Simulation summary

Within DD-PBE0 + transition-state theory with r²SCAN prefactors, H interstitial in amorphous In-Sn-O (In:Sn = 9:1) (structure 4, 153 atoms per cell) (remark: a learned potential made the glass; the activation energy is too high, to judge by measurements on In-Ga-Zn oxides) is found to have an activation energy of the defect's diffusivity (charge +1, 100 to 400 °C) of 0.96 eV and a log10 of the diffusivity's Arrhenius prefactor in cm²/s (charge +1, 100 to 400 °C) of -2.8.